{"compound": "Co5MnO12", "space_group": "C2/m", "method": "r2SCAN+U+rVV10", "elastic constant (C11) [GPa]": 361, "elastic constant (C12) [GPa]": 106, "elastic constant (C13) [GPa]": 22.6, "elastic constant (C22) [GPa]": 315, "elastic constant (C23) [GPa]": 19.3, "elastic constant (C33) [GPa]": 49.0}
{"compound": "Fe2(SeO3)3 (iron(III) selenite)", "space_group": "P63/m, #176", "method": "r2SCAN+U", "elastic constant (C11) [GPa]": 42.5, "elastic constant (C12) [GPa]": 21.2, "elastic constant (C13) [GPa]": 13.6, "elastic constant (C33) [GPa]": 116, "elastic constant (C44) [GPa]": 21.4}
{"compound": "AlSr3SbO7", "space_group": "I4mm, #107", "method": "r2SCAN", "elastic constant (C11) [GPa]": 278, "elastic constant (C12) [GPa]": 74.7, "elastic constant (C13) [GPa]": 79.8, "elastic constant (C33) [GPa]": 132, "elastic constant (C44) [GPa]": 76.2, "elastic constant (C66) [GPa]": 104}
{"compound": "Ti(SO4)2 (titanium(IV) sulphate)", "space_group": "R3, #146", "method": "r2SCAN", "elastic constant (C11) [GPa]": 74.7, "elastic constant (C12) [GPa]": 20.9, "elastic constant (C13) [GPa]": 40.4, "elastic constant (C33) [GPa]": 74.9, "elastic constant (C44) [GPa]": 35.9, "elastic constant (C14) [GPa]": -7.6}
{"compound": "Rb2AgPS4", "space_group": "P-1", "method": "r2SCAN+rVV10", "elastic constant (C45) [GPa]": 1.3, "elastic constant (C46) [GPa]": -1.6, "elastic constant (C56) [GPa]": 0.4}
{"compound": "MnCoY2O6", "space_group": "P21/c, #14", "method": "r2SCAN+U", "elastic constant (C44) [GPa]": 114, "elastic constant (C55) [GPa]": 82.8, "elastic constant (C66) [GPa]": 82.7, "elastic constant (C15) [GPa]": 0.5, "elastic constant (C25) [GPa]": -6.6, "elastic constant (C35) [GPa]": 10.9}
{"compound": "BiAgSr2", "space_group": "Fm-3m, #225", "method": "r2SCAN+rVV10", "elastic constant (C11) [GPa]": 73.9, "elastic constant (C12) [GPa]": 16.8, "elastic constant (C44) [GPa]": 20.3}
{"compound": "Ba2MoF7", "space_group": "P1", "method": "r2SCAN+U", "elastic constant (C24) [GPa]": 7.6, "elastic constant (C25) [GPa]": 0.4, "elastic constant (C26) [GPa]": -2.1, "elastic constant (C34) [GPa]": 5.9, "elastic constant (C35) [GPa]": 2.5, "elastic constant (C36) [GPa]": 0.1}
{"compound": "ZrMgY2", "space_group": "P4/mmm, #123", "method": "r2SCAN", "elastic constant (C11) [GPa]": 84.1, "elastic constant (C12) [GPa]": 15.3, "elastic constant (C13) [GPa]": 39.6, "elastic constant (C33) [GPa]": 65.7, "elastic constant (C44) [GPa]": 44.5, "elastic constant (C66) [GPa]": 21.2}
{"compound": "Ag4P2S7", "space_group": "C2/c", "method": "r2SCAN", "elastic constant (C11) [GPa]": 67.2, "elastic constant (C12) [GPa]": 29.9, "elastic constant (C13) [GPa]": 22.4, "elastic constant (C22) [GPa]": 59.3, "elastic constant (C23) [GPa]": 19.1, "elastic constant (C33) [GPa]": 53.1}
{"compound": "Cr2Ac3LiO9", "space_group": "C2, #5", "method": "r2SCAN+U", "elastic constant (C44) [GPa]": 86.8, "elastic constant (C55) [GPa]": 84.1, "elastic constant (C66) [GPa]": 99.5, "elastic constant (C15) [GPa]": -10.2, "elastic constant (C25) [GPa]": 10.9, "elastic constant (C35) [GPa]": -2.2}
{"compound": "HfCu2Te3", "space_group": "C2/m, #12", "method": "r2SCAN", "elastic constant (C44) [GPa]": 25.2, "elastic constant (C55) [GPa]": 21.1, "elastic constant (C66) [GPa]": 25.0, "elastic constant (C15) [GPa]": 13.0, "elastic constant (C25) [GPa]": 3.6, "elastic constant (C35) [GPa]": 3.3}